First-principles data

Ir₃SeSTe₄ [Cm, no. 8] by r2SCAN -> crystallographic density D_x 9.991 g/cm3, average nearest-neighbor distance 2.539 Å, a 19.42 Å, lattice constant b 3.914 Å, c-axis length 5.248 Å, cell angle beta (conventional cell) 93.44 degrees
IrCu7 [Pmmm] by PBEsol -> crystallographic density D_x 11.25 g/cm3, average nearest-neighbor distance 2.502 Å, average distance from Ir to its 12 nearest neighbors 2.595 Å
Cs3Bi3S3Te2Se [Cm] by HSE06 -> crystallographic density D_x 5.825 g/cm3, average nearest-neighbor distance 3.014 Å, a 7.544 Å, lattice constant b 13.08 Å, c-axis length 8.794 Å, cell angle beta (conventional cell) 106.9 degrees
La₆Ru₆ZnCd₂ intermetallic [Immm, no. 71] by r2SCAN -> crystallographic density D_x 8.468 g/cm3, average nearest-neighbor distance 2.773 Å, a 5.821 Å, lattice constant b 8.468 Å, c-axis length 13.77 Å, average distance from Zn to its 4 nearest neighbors 2.705 Å
zirconium titanium tungsten silicide ZrTiWSi₂ [Cmmm, no. 65] by r2SCAN -> crystallographic density D_x 7.913 g/cm3, average nearest-neighbor distance 2.522 Å, a 9.214 Å, lattice constant b 9.466 Å, c-axis length 3.648 Å, average distance from Ti to its 6 nearest neighbors 2.634 Å
ordered SrMn₂Si₀.₅Ge₁.₅ [Amm2, no. 38] by r2SCAN -> crystallographic density D_x 5.175 g/cm3, average nearest-neighbor distance 2.709 Å, a 6.111 Å, lattice constant b 6.108 Å, c-axis length 11.02 Å, average distance from Ge to its 4 nearest neighbors 2.579 Å
ordered Zn₀.₅Cd₀.₃Hg₀.₂Se₀.₂Te₀.₈ [Pm, no. 6] by PBEsol -> crystallographic density D_x 6.280 g/cm3, average nearest-neighbor distance 2.633 Å, a 7.588 Å, lattice constant b 4.379 Å, c-axis length 18.05 Å, cell angle beta (conventional cell) 98.29 degrees
MgBeCd₄Zn₂Te₈ [Cm, no. 8] by HSE06 -> crystallographic density D_x 5.341 g/cm3, average nearest-neighbor distance 2.674 Å, a 30.42 Å, lattice constant b 4.451 Å, c-axis length 7.761 Å, cell angle beta (conventional cell) 104.7 degrees
Ca₆La₃AlGa₂N₃ [C2/m, no. 12] by PBEsol -> crystallographic density D_x 4.125 g/cm3, average nearest-neighbor distance 2.618 Å, a 12.14 Å, lattice constant b 6.796 Å, c-axis length 8.458 Å, cell angle beta (conventional cell) 92.36 degrees
Zn₄SnPbGe₂As₈ [C2, no. 5] by PBEsol -> crystallographic density D_x 5.755 g/cm3, average nearest-neighbor distance 2.466 Å, a 8.160 Å, lattice constant b 11.54 Å, c-axis length 8.164 Å, cell angle beta (conventional cell) 90.03 degrees
copper silver cadmium iodide Cu₃AgCd₂I₈ [C2, no. 5] by HSE06 -> crystallographic density D_x 5.119 g/cm3, average nearest-neighbor distance 2.687 Å, a 8.887 Å, lattice constant b 12.62 Å, c-axis length 8.900 Å, cell angle beta (conventional cell) 89.98 degrees
Fe₃Co₃NiPt intermetallic [C2/m, no. 12] by PBEsol -> crystallographic density D_x 10.85 g/cm3, average nearest-neighbor distance 2.525 Å, a 7.119 Å, lattice constant b 7.171 Å, c-axis length 5.050 Å, cell angle beta (conventional cell) 134.7 degrees